Simulation summary

ZnS (P63mc) (started as P63mc (form 1)) was studied in DFT-PBE, where its theoretical minimum direct band gap equals 2.205 eV. Measurements on ZnS (β, F-43m) find a band gap of 3.54 eV (300 K).
KHgCO3F (P-6m2) was studied in DFT (LDA) (remark: doubtful: the gap is so narrow that the bands may be crossed or inverted), where its theoretical minimum direct band gap equals 0.530 eV.